Simulation summary

[r2SCAN meta-GGA] CsRbTl2Hg2S4 in P2, No. 3: D_calc = 5.463 g/cm³, ⟨dNN⟩ = 2.671 Å, lattice constant a = 7.426 Å, length of lattice vector b = 5.780 Å, c = 8.192 Å, ∠(a, c) of the conventional cell = 91.57 degrees
[BEEF-vdW] Ti2Nb2CN3 in Amm2, No. 38: theoretical band gap = 0.00 eV
[HISS] TaSi in Cmcm, No. 63: electronic DOS in a window of about ±0.2 eV centered on the Fermi energy = 0.368 states/eV per atom
[rVV10] H2AsPZrO6 in P3: E_f = -1.93 eV per atom